First-principles data

Within HSE06 hybrid DFT, Y on Zr's site next to interstitial H in HfZrO4 (Pc) (polar orthorhombic phase, Hf and Zr in alternate (001) planes, charge +1, spin 1/2, about C1 symmetry, nucleus: O with 2 Hf at 2.08 to 2.13 Å, 1 Zr at 2.21 Å and 1 Y at 3.02 Å, 2.72 Å from the atom with the most spin) (remark: a lower, rearranged state exists) is found to have a principal ¹⁷O hyperfine value (smallest in size) of 0.19 MHz, a principal ¹⁷O hyperfine value (middle in size) of 0.43 MHz, a principal ¹⁷O hyperfine value (largest in size) of -23.3 MHz and a core-polarization part of the isotropic ¹⁷O hyperfine coupling of 6.62 MHz. A N_O-Y_Zr pair in monoclinic zirconia (P2_1/c) (charge +1, spin 1/2, on the O site with 3 Zr at a mean 2.09 Å, about C1 symmetry, nucleus: N with 1 O at 1.38 Å, 2 Zr at 2.17 to 2.28 Å and 1 Y at 3.02 Å, part of the defect and with the most spin) was studied in HSE06 hybrid DFT, where its net p spin on the atom (in its PAW sphere) equals 0.517 electrons. Within r2SCAN meta-GGA, Au on Si's site next to interstitial Na in diamond cubic Si (Fd-3m) (charge -2) (remark: such values missed their lab check; one k-point can split like atoms by about 0.3 eV; the frozen core may make Si's shifts 10 to 20% too large) is found to have an initial-state Si 2p binding-energy shift from the perfect crystal (mean over 3 atoms 2.3 Å from the defect's centre) of -1.12 eV, an initial-state Si 2p binding-energy shift from the perfect crystal (mean over 3 atoms 3.2 Å from the defect's centre) of -0.42 eV, an initial-state Si 2p binding-energy shift from the perfect crystal (one atom 3.6 Å from the defect's centre, the lower in value of 2 sorts there) of -1.27 eV, an initial-state Si 2p binding-energy shift from the perfect crystal (mean over 3 atoms 3.6 Å from the defect's centre, the higher in value of 2 sorts there) of -0.32 eV, an initial-state Si 2p binding-energy shift from the perfect crystal (mean over 2 atoms 4.0 Å from the defect's centre) of -0.67 eV and an initial-state Si 2p binding-energy shift from the perfect crystal (mean over 3 atoms 4.8 Å from the defect's centre) of -0.73 eV. N_i in AlN (aluminum nitride) (net spin moment: 1 μB for charge -2, 0 μB for charge -3) was studied in HISS (remark: one charge is never the lowest (negative U); such values missed their lab check), where its emission width at 0 K (hole capture at charge -3) equals 0.65 eV. the aqueous oxidation of the Si-H bond of Si-H at a corner of a ten-atom cage cut from silicon and capped with H, as on a (111) face (a cluster model of silicon) by H2SO5 (1 mol dm⁻³ preassociated etchant, 3 further water molecules treated explicitly, oxidation in one elementary step) was studied in PBE0-D3(BJ)/SMD//B3LYP-D4 (remark: this method missed its lab check; the change with temperature is unreliable; B3LYP-D4 and ωB97M-V disagree, so the saddle may be misplaced), where its log10 of the Eyring rate per bond in s⁻¹ (80 °C, 1 mol/L of preassociated etchant) equals -3.5 and its log10 of the Eyring rate per bond in s⁻¹ (130 °C, 1 mol/L of preassociated etchant) equals -2.5. An Al_Y-V_O pair in cubic yttrium oxide (Ia-3) (charge +1, spin 1/2, on the Y site with 6 O at a mean 2.28 Å, about C1 symmetry, nucleus: Al with 4 O at 1.83 to 1.88 Å, part of the defect, 3.72 Å from the atom with the most spin) was studied in DD-PBE0 on HSE06 geometries, where its quadrupole coupling eQVzz/h of ²⁷Al equals 3.60 MHz and its net spin on the atom (in its Voronoi cell) equals 0.026 electrons. Within LAK on r²SCAN geometries, an O atom (bonded to 2 Ga and 1 Zn at 1.88 to 1.92 Å) in amorphous gallium-zinc oxide (1:1 Ga:Zn) (non-defective cell, melt-quench realization 6) (remark: such values missed their lab check; a learned potential made the glass) is found to have a quadrupole coupling C_Q of ¹⁷O of 3.41 MHz. Within PBEsol + a Boltzmann size-effect model, YCoSi2 (Cmcm) (single-crystalline, specularity parameter p = 0, average over crystal orientations) (remark: not checked against measurements; its bulk resistivity comes from a calculation that missed its lab check) is found to have a square-wire resistivity at 295 K (5 nm wide) of 72.2 μΩ cm, a square-wire resistivity at 295 K (10 nm wide) of 53.2 μΩ cm, a square-wire resistivity at 295 K (20 nm wide) of 43.9 μΩ cm and a square-wire resistivity at 295 K (50 nm wide) of 38.7 μΩ cm. Within DFT (PBEsol), a cluster of 3 platinum atoms on hydroxylated monoclinic HfO2(-111) with 2.3 terminal OH per nm² and 2.3 bridging OH per nm² (lowest total energy among the structures sampled, no cluster-surface reaction) (remark: the same calculation in r2SCAN+rVV10 missed its lab check; rests on an intact structure that is metastable against reacting with the surface) is found to have an energy to detach one atom as an isolated adatom of 1.34 eV. Within r2SCAN meta-GGA, Al substitution for Ru at the coincidence-lattice interface between RuAl(110) and O-terminated α-quartz SiO2(0001) (preferred site, one antisite defect in every 1.26 nm², 10:6 surface cells coincident, 0° twist, SiO2 lattice strained by 1.1% and -1%) (remark: an idealized interface, with no sites tried inside the SiO2; the partner has distorted; the host has moments that may be an artifact; the interface was relaxed in a higher electronic state) is found to have a shortest Al-O distance from the antisite atom of 1.72 Å, a Bader charge of the Al antisite atom of 1.97 e and a Voronoi volume of the Al antisite atom of 14.0 Å³. An In atom (bonded to 6 O; to 5 O without the defect; 3.14 Å from the defect) at an O vacancy (charge +2; the missing O was bonded to 3 In; nearest metals In at 2.2 Å, In at 2.5 Å, In at 3.1 Å, Ga at 3.5 Å and In at 3.5 Å) in amorphous indium gallium zinc oxide with an atomic ratio of In:Ga:Zn = 3:1:1 was studied in r2SCAN meta-GGA (remark: not checked against measurements; a learned potential made the glass; without the cell's charged background, about 0.2 eV higher per unit of positive charge; with the core hole its sign may differ), where its initial-state In 1s binding-energy shift (relative to its element's mean in the defect-free film) equals 0.42 eV and its initial-state In 1s binding-energy shift (relative to the same atom without the defect) equals 0.43 eV. Within r²SCAN with semicore states, an In atom (bonded to 6 O at 2.09 to 2.59 Å) in amorphous indium-zinc oxide (1:1 In:Zn) (non-defective cell, melt-quench realization 5) (remark: such values missed their lab check, which had only other elements; a learned potential made the glass) is found to have a quadrupole coupling C_Q of ¹¹⁵In of -253 MHz. A Ga atom (bonded to 4 O; 3.35 Å from the defect) at interstitial H (charge -1; as a hydroxyl; nearest metals Ga at 2.6 Å, In at 2.7 Å, Ga at 2.8 Å, Ga at 2.9 Å and Ga at 3.2 Å) in amorphous indium-gallium oxide (1:5 In:Ga) was studied in r2SCAN meta-GGA (remark: such values missed their lab check; a learned potential made the glass; metals trap two of the electrons, and in HSE06 such forms are almost never as stable as charge +1; includes a lasting rearrangement of the glass; the sign means little, as η is near 1), where its quadrupole coupling C_Q of ⁷¹Ga equals 15.2 MHz and its field-gradient asymmetry η equals 0.96. Within r²SCAN+rVV10, the reaction In(CH3)3(g) + H* → In(CH3)2* + CH4(g) (exchange with a surface group; the molecule's C atom bonds to the surface group's H atom, and the rest of the molecule stays on the surface) at a surface P atom on H-covered InP(001)-2×2 (one H on each dimer, 1.39 nm² cell) (remark: not checked against measurements) is found to have an activation barrier (from the adsorbed state) of 0.84 eV, a transition-state energy (relative to the separated reactants) of -0.17 eV and a reverse barrier (from the adsorbed products) of 1.74 eV. The reaction Si-O + CH3OH → Si-OCH3 + H-O of one molecule with one Si-O bond in borophosphosilicate glass (BPSG) with 3 B and 2 P atoms per 14 Si atoms (Si28B6P4O75 cell) (in the reactant complex for cleavage of one typical Si–O bond (length 1.62 Å, Si–O–Si angle 143°, Si center bound to 4 O, departing O to 2 Si)) was studied in r²SCAN+rVV10 (remark: the glass is a bond-switching model), where its distance from the attacked Si to the leaving O equals 1.62 Å, its distance from the attacked Si to the molecule's O equals 2.97 Å, its distance from the molecule's O to the transferred H equals 0.97 Å and its distance from the leaving O to the transferred H equals 3.06 Å. the process SiHF2(SiH3) + S(O)2(OH)(OOH) → H2SO4 + SiF2(OH)(SiH3) in the aqueous phase (un-ionized molecules at 1 M in pure water, without explicit solvation) was studied in PBE0-D3(BJ)/SMD//B3LYP-D4 (remark: checked against only a few measurements), where its Gibbs energy of reaction at 25 °C equals -470.0 kJ/mol. A Fe_Ga-Li_Ga pair in β-gallium oxide (charge -1, spin 2, on the Ga site with 4 O at a mean 1.84 Å and the Ga site with 6 O at a mean 2.00 Å, about C1 symmetry, nucleus: O with 1 Fe at 1.70 Å, 1 Ga at 2.03 Å and 1 Li at 2.09 Å, 1.7 Å from the atom with the most spin) was studied in r²SCAN on HSE06 geometries, where its quadrupole coupling eQVzz/h of ¹⁷O equals -5.88 MHz and its net spin on the atom (in its Voronoi cell) equals 0.198 electrons. an added boron atom in amorphous Ti60Ni40 (in one cell, at the highest saddle of the easiest endless path, with nearby atoms Ni 1.88, Ni 1.93, Ti 2.17, Ti 2.23, Ti 2.25, Ti 2.41 Å away, without zero-point energy) was studied in RPBE on rescaled r²SCAN geometries (remark: not checked against measurements; the chain of hops may not join up in DFT; a learned potential made the glass), where its activation energy of permeation (per atom, from α-rhombohedral B) equals 0.35 eV. gaseous Ir(Me-amd)(CO)2 (name: dicarbonyl(N,N'-dimethylacetamidinato)iridium) was studied in G0W0@ωB97X-D3(BJ)//ωB97X-D3(BJ) (remark: not checked against measurements), where its binding energy of occupied level 19 (counted from the highest, with levels of like energy grouped) equals 18.5 eV, its binding energy of occupied level 20 (counted from the highest, with levels of like energy grouped) equals 19.0 eV, its binding energy of occupied level 21 (counted from the highest, with levels of like energy grouped) equals 21.5 eV, its binding energy of occupied level 22 (counted from the highest, with levels of like energy grouped) equals 23.4 eV, its binding energy of occupied level 23 (counted from the highest, with levels of like energy grouped) equals 24.2 eV and its binding energy of occupied level 24 (counted from the highest, with levels of like energy grouped) equals 26.8 eV. An O atom (bonded to C and Si) of intact adsorbed (3-aminopropyl)triethoxysilane on clean Ru(0001) (coverage 0.63 × 10¹⁴ cm⁻²) was studied in r²SCAN ΔSCF on r²SCAN+rVV10 geometries (remark: its lab check passed, but had no case like this; the hole is probably overscreened in this small cell; a charge-transfer final state, so the main line may lie higher), where its core-level O 1s binding energy (from the Fermi level, calibrated to one measured line) equals 533.36 eV. An O atom (bonded to 3 In and 1 Ga; 3.75 Å from the defect) at interstitial H (charge -1; as a hydroxyl; nearest metals In at 2.3 Å, In at 2.4 Å, In at 2.7 Å, In at 2.9 Å and In at 2.9 Å) in amorphous In-Ga oxide (In:Ga = 3:1) was studied in HSE06 on r²SCAN geometries (remark: such values missed their lab check; a learned potential made the glass; metals trap two of the electrons, and in HSE06 such forms are almost never as stable as charge +1), where its quadrupole coupling C_Q of ¹⁷O equals 2.88 MHz. Within HSE06 on r²SCAN+rVV10 geometries, the 2H polytype of WSe2 (P63/mmc) with chlorine replacing 6.25% of the selenium (2.0×10²¹ dopant atoms per cm³) (layered bulk crystal, periodic neutral dopants, pristine r2SCAN+rVV10 cell, no SOC) (remark: this method missed its lab check; the sampled k-points may miss some valleys) is found to have an optical effective mass (undoped host with as many electrons in jellium) of 0.568 m_e and a unscreened plasma energy (undoped host with as many electrons in jellium) of 2.21 eV. the gas-phase dissociative ionization e⁻ + BMe2(CH2SiMe3) → BMe(CH2SiMe3) + CH3⁺ + 2 e⁻ was studied in PBE0-D3(BJ)//ωB97X-D3(BJ) (remark: not checked against measurements), where its thermochemical threshold energy at 0 K equals 14.26 eV. the wet-etch step in which HF and H3O⁺ in water jointly break the Ga-O bond of the Ga2O3 cluster model GaCl2(H2O)-OGa(OH)2(H2O) (microsolvated by 3 additional H2O, c(preassociated etchant) = 1 mol/L, entering ligand first adds to the metal center) was studied in r²SCAN-D4/SMD//B3LYP-D4 (remark: this method missed its lab check; the change with temperature is unreliable; rough, as its top isn't a saddle; the metal has fewer neighbors than in many solids, so may react far more easily than its film; the metal may hold too few waters; ωB97M-V's barriers on metals are below measured ones; forms with a further bridge, which can be much lower, were left out), where its log10 of the Eyring rate per bond in s⁻¹ (80 °C, 1 mol/L of preassociated etchant) equals 9.6. Within rev-vdW-DF2, the band of the rock of CH3 bonded to C (mixed with the C-C stretch of CH3 bonded to C; the 3rd highest in wavenumber of 3 such; 2 modes per cell) at the reacting site before the step O-SiH2(NHtBu)* + H2O → O-SiH2(OH)* + tBuNH2 (earlier: SiH2(NHtBu)2 binds at O-H and loses NHtBu as tBuNH2) on amorphous InGaZnO4 with 6.9 OH per nm² (1.2 nm² cell) (remark: not checked against measurements; one small patch, and a learned potential made the glass) is found to have an infrared intensity (per cell, field normal to the surface) of 1.0 km/mol. Within HISS, Sn on Ga's site near the interface of amorphous Al2O3 on amorphous InGa3Zn2O8 (0.7 Å into the amorphous InGa3Zn2O8 from interface 1, at a site bonded to 4 O) (remark: one site in one model; includes a wider rearrangement of the stack; not converged with the cell's size; the same calculation in HSE06 missed its lab check) is found to have an effective correlation energy U (charge 0) of -1.10 eV. Within r2SCAN meta-GGA, S_C in 4H-silicon carbide (4H polytype, charge +1, Cs symmetry, atom: the defect's S, with 4 Si as neighbours) is found to have an on-site force constant (stiffest axis, with all other atoms held) of 20.1 eV/Å², an on-site force constant (middle axis, with all other atoms held) of 20.0 eV/Å² and an on-site force constant (softest axis, with all other atoms held) of 14.7 eV/Å². Within RPBE//r²SCAN+rVV10, the etch step (*N)2(*NH)Si(OH) + H2O(g) + H2O(g) → (*N)(*NH)Si(OH)2 + *NH + H2O(g) (H2O breaking the Si-N back bond (to *N), with a second H2O as the proton's relay) on β-Si3N4(0001) with 6.0 OH and 6.0 NH per nm² (1.50 nm² cell) (remark: not checked against measurements; the surface is metastable, as it has a lower form) is found to have a co-adsorption energy of both molecules before reaction (negative if bound) of -0.48 eV, a reaction energy (from the separated reactants to the separated products) of 1.38 eV, a reaction energy (from the separated reactants to the separated products, at the best site found) of 0.43 eV and a reaction energy (from the separated reactants to the adsorbed products, before desorption) of 1.24 eV. Within r²SCAN+rVV10, the reaction Ge-Se + HF → Ge-F + H-Se of one molecule with one Ge-Se bond in amorphous GeSe2 (at one 2.37 Å bond picked as typical, with the attacked Ge bonded to 4 Se, and the leaving Se to 2 Ge at an angle of 98° to the bond) (remark: a learned potential made the glass; the highest of 2 saddles) is found to have a zero-point correction to the transition-state energy (relative to the free gas and the empty glass) of -0.06 eV. Within PBE0-D3(BJ)/SMD//B3LYP-D4, the aqueous cleavage of the Si-N bond of Si(NHSiH3)2(OH)-NHSiH3 (a cluster model of silicon nitride) by HF2⁻ (3 further explicit waters, etchant at 1 mol/L, associative path) (remark: this method missed its lab check) is found to have a Gibbs energy of the second intermediate relative to the separated reactants (adduct, 25 °C) of 9.1 kJ/mol and a Gibbs energy of the third intermediate relative to the separated reactants (adduct, 25 °C) of 6.4 kJ/mol. wurtzite GaN with 8.33% Li and 16.7% Zr on the cation sublattice (zero pressure, one Ga36Zr8Li4N48 SQS, single-domain state) was studied in DFT (PBEsol) (remark: not checked against measurements), where its elastic constant C11 equals 264 GPa, its elastic constant C12 equals 119 GPa, its elastic constant C13 equals 100 GPa, its elastic constant C33 equals 231 GPa and its elastic constant C44 equals 70 GPa. Within BEEF-vdW on rev-vdW-DF2 geometries, an ordered monolayer of the carboxylic acid C12H25NO2 (R-COOH → RCOO* + H*, R = 11-aminoundecyl, H* on a surface anion) on bare rutile TiO2(110) (remark: not checked against measurements; sensitive to the slab's thickness; a small difference, which magnifies errors; at one density or more, not every molecule is bonded to the surface; at one density or more, protons moved, so the layer isn't quite the equation's product) is found to have a reaction energy per added molecule (on going from 3.49 to 5.23 per nm², negative if favourable) of -1.1 eV.